Simulation summary

[r2SCAN+SOC] La₃NPBi (#11), (010) surface, 6.5 Å slab: ionization energy = 2.31 eV